Computed values

We ran r2SCAN on HSE06 geometries on the B-N pair (B_Al–N_i) in wurtzite aluminum nitride (charge +2, spin 1/2, about Cs symmetry, nucleus: N with 2 N at 1.40 to 1.41 Å and 1 B at 1.45 Å, part of the defect and with the most spin) and found that its quadrupolar coupling constant C_Q for nitrogen-14 is 4.23 MHz and its net spin within the atom's Voronoi cell is 0.545 electrons.
We ran r2SCAN on HSE06 geometries on the Mg-N pair (Mg_B–N_B) in hexagonal boron nitride (at the measured lattice, charge 0, spin 1/2, about C1 symmetry, nucleus: N with 3 B at 1.43 to 1.44 Å, 2.87 Å from the atom with the most spin) and found that its quadrupolar coupling constant C_Q for nitrogen-14 is -0.33 MHz and its net spin within the atom's Voronoi cell is 0.033 electrons.